Calculations on CrMgO7P2 [C2] with r2SCAN+U (remark: the magnetic order is undecided) yield a magnetic moment of 0.0 μB/atom.
With r²SCAN, we obtain for L10 GaTi [P4/mmm] a magnetic moment of 0.0 μB/atom.